WMo₂TiSe₈ (P3m1), [11-20] axis strained uniaxially by +2.4% | HSE06+D3(BJ) | calculated bandgap energy 0.0 eV
TiAuF₆ (Fm-3m), lattice fixed to that of HfAuF₆ | SOGGA | density of states N(E) averaged over approximately EF ± 0.2 eV 0.707 states/eV per atom
Co2PtNi3 (P3m1), -2.4% biaxial strain in the (0001) plane | AM05 | total magnetic moment per atom 0.9 μB/atom
GaAlB₂As₄ (Imm2) | PET-OMat-S (machine-learned potential) | modulus of rigidity (Hill average) 52.57 GPa | VRH-averaged elastic modulus E 130.5 GPa | largest normal-mode wavenumber at the simulation cell's Brillouin-zone center 588.3 1/cm | configurational energy (Amm2 ordering taken as zero) 27.32 meV/atom | νH 0.241 | estimated Vickers hardness (empirical correlation) 7.938 GPa